First-principles data

K2PdTe2 (space group Immm) by the study of doping limits (r²SCAN+rVV10, against HSE06's band edges) → VBM-referenced Fermi energy at the hole-doping limit -0.87 eV, E_CBM − E_pin for n-type doping -0.58 eV
Hg2Zn3GeP2Se4 (space group P-4m2) by the study of doping limits (r²SCAN, against HSE06's band edges) → VBM-referenced Fermi energy at the hole-doping limit 0.32 eV, E_CBM − E_pin for n-type doping -0.52 eV
Mg2PtO4 (space group Imma) by the study of doping limits (r²SCAN, against HSE06's band edges) → VBM-referenced Fermi energy at the hole-doping limit 0.35 eV, E_CBM − E_pin for n-type doping 0.90 eV, lesser of the p-type doping limit above E_V and the n-type doping limit below E_C 0.35 eV
InGa2P3 (space group Cc) by the study of doping limits (r²SCAN, against HSE06's band edges) → VBM-referenced Fermi energy at the hole-doping limit -0.53 eV, E_CBM − E_pin for n-type doping -0.08 eV, larger of the doping-limit offsets E_C − E_lim(n) and E_lim(p) − E_V -0.08 eV
CuAl5O8 (space group F-43m) by the study of doping limits (r²SCAN, against HSE06's band edges) → VBM-referenced Fermi energy at the hole-doping limit -0.15 eV, E_CBM − E_pin for n-type doping 4.15 eV
Sr3Zn4As2O4 (space group I4/mmm) by the study of doping limits (r²SCAN, against HSE06's band edges) → VBM-referenced Fermi energy at the hole-doping limit 0.30 eV, E_CBM − E_pin for n-type doping 0.03 eV
Cd4Te3S (space group I-42m) by the study of doping limits (r²SCAN+rVV10, against HSE06's band edges) → VBM-referenced Fermi energy at the hole-doping limit -0.18 eV, E_CBM − E_pin for n-type doping -0.44 eV
SnGe4Si3 (space group I-42m) by the study of doping limits (r²SCAN+rVV10, against HSE06's band edges) → VBM-referenced Fermi energy at the hole-doping limit -1.44 eV, E_CBM − E_pin for n-type doping -0.41 eV
In4AlAs5 (space group I-4) by the study of doping limits (r²SCAN, against HSE06's band edges) → VBM-referenced Fermi energy at the hole-doping limit -0.39 eV, E_CBM − E_pin for n-type doping -0.99 eV
In4SbAsP2 (space group I-4) by the study of doping limits (r²SCAN+rVV10, against HSE06's band edges) → VBM-referenced Fermi energy at the hole-doping limit -0.48 eV, E_CBM − E_pin for n-type doping -0.94 eV
In2AsP (space group I-42d) by the study of doping limits (r²SCAN+rVV10, against HSE06's band edges) → VBM-referenced Fermi energy at the hole-doping limit -0.52 eV, E_CBM − E_pin for n-type doping -1.02 eV
InSiS (space group R-3m) by the study of doping limits (r²SCAN+rVV10, against HSE06's band edges) → VBM-referenced Fermi energy at the hole-doping limit -0.05 eV, E_CBM − E_pin for n-type doping -0.21 eV